DFT results

TaTiW8 in P-1 | GGA-PBEsol | average DOS within approximately ±0.4 eV of the Fermi level 0.496 states/eV per atom | arithmetic mean of the Voigt and Reuss shear moduli 124.9 GPa | Hill-averaged Young's modulus 327.4 GPa | frequency of the highest optical mode at Γ in the computed cell 311.8 cm-1 | enthalpy of mixing ΔH_mix from the C2/m end members TiW4 and TaW4 -3.358 meV/atom | polycrystalline Poisson's ratio ν (Hill average) 0.310
Rh2CuSn in I4/mmm | GGA-PBEsol | average DOS within approximately ±0.4 eV of the Fermi level 0.488 states/eV per atom | frequency of the highest optical mode at Γ in the computed cell 233.1 cm-1